Simulation summary

Crystal & System & Theory & Remark & Result \\
\hline
H interstitial defect in amorphous InGaZnO4, cooling rate = 270 K/ps & sample #5, 168 atoms & HSE06 (relaxed in HSE06) + transition-state theory with r²SCAN prefactors & a learned potential made the glass; the activation energy is too high, to judge by measurements & Ea(D) of the defect (q = +1, 100–400 °C) 0.98 eV; log10 of the frequency factor D0 for diffusion in cm²/s, charge +1, 100–400 °C -1.6 \\
oxygen vacancy in amorphous In–Ga–Zn–O (In:Ga:Zn = 5:1:6) & sample #2, 162 atoms & r²SCAN + transition-state theory & a learned potential made the glass; not checked against measurements; corrected for the glass's own relaxation & Ea(D) of the defect (q = +2, 100–400 °C) 1.39 eV; log10 of the frequency factor D0 for diffusion in cm²/s, charge +2, 100–400 °C -0.2 \\
oxygen vacancy in amorphous In–Zn–O (In:Zn = 1:2) & sample #1, 156 atoms & HSE06 (relaxed in HSE06) + transition-state theory with r²SCAN prefactors & a learned potential made the glass; not checked against measurements; the highest saddle's energy is only estimated & Ea(D) of the defect (q = +2, 100–400 °C) 1.37 eV; log10 of the frequency factor D0 for diffusion in cm²/s, charge +2, 100–400 °C -1.5 \\
oxygen vacancy in amorphous In–Ga–Zn–O (In:Ga:Zn = 1:2:1) & sample #2, 171 atoms & HSE06 (relaxed in HSE06) + transition-state theory with r²SCAN prefactors & a learned potential made the glass; not checked against measurements; corrected for the glass's own relaxation & Ea(D) of the defect (q = +2, 100–400 °C) 1.18 eV; log10 of the frequency factor D0 for diffusion in cm²/s, charge +2, 100–400 °C -2.7 \\
oxygen vacancy in amorphous In–Ga–O (In:Ga = 3:1) & sample #5, 180 atoms & HSE06 (relaxed in HSE06) + transition-state theory with r²SCAN prefactors & a learned potential made the glass; not checked against measurements; corrected for the glass's own relaxation & Ea(D) of the defect (q = +2, 100–400 °C) 1.55 eV; log10 of the frequency factor D0 for diffusion in cm²/s, charge +2, 100–400 °C -0.9 \\
amorphous indium gallium oxide (In:Ga = 2:1 in atomic ratio) with interstitial hydrogen & sample #7, 180 atoms & HSE06 + transition-state theory with r²SCAN prefactors & a learned potential made the glass; the activation energy is too high, to judge by measurements & Ea(D) of the defect (q = +1, 100–400 °C) 1.41 eV; log10 of the frequency factor D0 for diffusion in cm²/s, charge +1, 100–400 °C -1.0 \\
an O vacancy in amorphous In-Ga oxide (In:Ga = 1:2) & 180-atom sample no. 3 & HSE06 (relaxed in HSE06) + transition-state theory with r²SCAN prefactors & a learned potential made the glass; not checked against measurements & Ea(D) of the defect (q = +2, 100–400 °C) 0.99 eV; log10 of the frequency factor D0 for diffusion in cm²/s, charge +2, 100–400 °C -1.3 \\
oxygen vacancy in amorphous In–Zn–O (In:Zn = 1:1) & sample #2, 162 atoms & HISS + transition-state theory with r²SCAN prefactors & a learned potential made the glass; not checked against measurements; the highest saddle's energy is only estimated & Ea(D) of the defect (q = +2, 100–400 °C) 1.42 eV; log10 of the frequency factor D0 for diffusion in cm²/s, charge +2, 100–400 °C -2.6 \\
interstitial H in amorphous In-Ga-Zn-O with an In:Ga:Zn atomic ratio of 1:3:6 & sample #6, 154 atoms & HSE06 (relaxed in HSE06) + transition-state theory with r²SCAN prefactors & a learned potential made the glass; the activation energy is too high, to judge by measurements & Ea(D) of the defect (q = +1, 100–400 °C) 0.93 eV; log10 of the frequency factor D0 for diffusion in cm²/s, charge +1, 100–400 °C -1.5 \\